Task: estimate the r2SCAN result for an O atom (bonded to 2 Ga and 1 Zn; 3.91 Å from the defect) at interstitial H (charge -1; as a hydroxyl; nearest metals Ga at 2.5 Å, In at 2.7 Å, In at 2.9 Å, In at 2.9 Å and Zn at 3.0 Å) in amorphous InGaZnO₄ (remark: not checked against measurements; a learned potential made the glass; it may ionize in a larger cell; metals trap two of the electrons, and in HSE06 such forms are almost never as stable as charge +1; includes a lasting rearrangement of the glass; without the cell's charged background, about 0.2 eV higher per unit of positive charge; with the core hole its sign may differ).
Answer: initial-state oxygen 1s core-electron binding energy minus its mean value in the film without defects 0.38 eV and initial-state O 1s core-level binding energy shift relative to the same atom in the defect-free structure -0.02 eV